First-principles data

YRh2Al2 in Fmmm was studied in DFT-PBEsol, where its density of states within about 0.4 eV of the Fermi level equals 0.491 states/eV per atom and its highest zone-centre vibration of the computed cell equals 394.2 cm⁻¹. orthorhombic WIn2AsO8 in No. 65 (fixed WIn2SbO8 cell) was studied in DFT (r2SCAN), where its density of states within about 0.4 eV of the Fermi level equals 0.103 states/eV per atom.